DFT results

## dissociation of adsorbed Mo((CH3)3CN)2(NH3) into adsorbed Mo((CH3)3CN)2(NH2) and adsorbed H on Mo/N-terminated β-Mo2N(001)
rev-vdW-DF2 results
remark: the program warned about an electronic state
d(N–H) at the transition state for the bond being cleaved: 1.34 Å
TS imaginary mode frequency with a frozen slab (absolute value): 1134 cm^-1
net adsorbate charge at the transition state from Bader analysis: -0.84 e
ZPE correction to the forward barrier: -0.16 eV

## reaction Hf(N(CH3)2)2(NH3)(Cp)* → Hf(HN(CH3)2)(N(CH3)2)(NH2)(Cp)* on Hf/N-terminated HfN(100)
rev-vdW-DF2 results
remark: a much lower path may exist; further bonds break past the saddle
d(N–H) at the transition state for the bond being cleaved: 1.19 Å
N-H bond length in the transition state (forming bond): 1.45 Å
TS imaginary mode frequency with a frozen slab (absolute value): 693 cm^-1
net adsorbate charge at the transition state from Bader analysis: -0.71 e
ZPE correction to the forward barrier: -0.12 eV

## H atom transfer from adsorbed NH3 to the Al-terminated Ni2Al3(10-11) surface, leaving NH2*
rev-vdW-DF2 results
d(N–H) at the transition state for the bond being cleaved: 1.51 Å
TS imaginary mode frequency with a frozen slab (absolute value): 1269 cm^-1
net adsorbate charge at the transition state from Bader analysis: -0.87 e
ZPE correction to the forward barrier: -0.22 eV

## surface reaction CNH2_ads → CNH_ads + H_ads on tetragonal MoSi2(110) terminated by both Mo and Si atoms
rev-vdW-DF2 results
d(N–H) at the transition state for the bond being cleaved: 1.57 Å
TS imaginary mode frequency with a frozen slab (absolute value): 1052 cm^-1
net adsorbate charge at the transition state from Bader analysis: -1.63 e
ZPE correction to the forward barrier: -0.21 eV

## (CH3)3CNH2* → (CH3)3CNH* + H* on Mo(110) precovered with 2.7 CH2CHCH2/nm², 1.12 nm² surface supercell
rev-vdW-DF2 results
remark: the barrier may be too high, as the path starts above the reactants' lowest state
d(N–H) at the transition state for the bond being cleaved: 1.36 Å
TS imaginary mode frequency with a frozen slab (absolute value): 1293 cm^-1
net adsorbate charge at the transition state from Bader analysis: -0.39 e
ZPE correction to the forward barrier: -0.20 eV

## reaction NH3* + O* → NH2* + OH* on Ir(111) precovered with 6.8 CN per nm², 1.03 nm² surface supercell
rev-vdW-DF2 results
remark: the layer rearranges into a higher form than its reference, and a lower one may exist; the search may have missed a lower arrangement of the layer
d(N–H) at the transition state for the bond being cleaved: 2.19 Å
H-O bond length in the transition state (forming bond): 0.99 Å
TS imaginary mode frequency with a frozen slab (absolute value): 288 cm^-1
net adsorbate charge at the transition state from Bader analysis: -0.31 e
ZPE correction to the forward barrier: -0.12 eV